Simulation summary

HSE predicts that Ba1 In1 Sr2 in No. 99 has a lowest optical phonon at the zone centre (negative if imaginary) of 50.39 cm⁻¹.
HSE gives Hg1 Mo1 O4 in No. 15 a theoretical band gap of 3.57 eV.
SevenNet-0 (machine-learned potential) predicts that ScInN2 in P4/nmm (-1.5% biaxial strain in the (001) plane) has a volume of 12.0 Å³/atom.
GGA-PBEsol gives Ba2 Mn2 O8 Sr1 in No. 166 an elastic constant C44 of 34.43 GPa, a highest zone-centre vibration of the computed cell of 860.1 cm⁻¹, a largest spin moment on one atom of 1.436 μB, a Poisson's ratio (Hill average) of 0.323, a longitudinal speed of sound in a polycrystal of 4.903 km/s and a transverse speed of sound in a polycrystal of 2.505 km/s.
r²SCAN+rVV10 predicts that Sr2GaSbO6 in I4/m (remark: doubtful: it includes the strain energy of another functional's geometry) has a formation energy of -2.60 eV/atom.
r²SCAN predicts that Au3 Ca1 Si6 Sr2 in No. 12 has a density of states within about 0.4 eV of the Fermi level of 0.238 states/eV per atom.
GGA-PBEsol gives Ag1 Ca10 Cu1 in No. 139 (+2.4% equibiaxial strain in (110), other strain components zero) a lowest optical phonon at the zone centre (negative if imaginary) of 43.49 cm⁻¹.
GGA-PBEsol predicts that As1 C2 Hf4 S1 in No. 187 has a lowest optical phonon at the zone centre (negative if imaginary) of 79.02 cm⁻¹, a resistivity from phonons at 300 K (in the basal plane) of 19.96 μΩ cm, a resistivity from phonons at 300 K (along c) of 42.30 μΩ cm, an electron-phonon coupling constant λ of 0.311 and an electrons' mean free path at 300 K of 8.470 nm.